{"compound": "Ti4C2TeSe3", "space_group": "Amm2, No. 38", "method": "optB88-vdW", "enthalpy of mixing ΔH_mix from the I4/mmm end members Ti2CTe2 and Ti2CSe2 [meV atom⁻¹]": -5.480}
{"compound": "Ti4C2Te3Se", "space_group": "Amm2", "method": "LDA", "remark": "doubtful: it includes the strain energy of another functional's geometry", "enthalpy of mixing ΔH_mix from the I4/mmm end members Ti2CTe2 and Ti2CSe2 [meV atom⁻¹]": -2.007}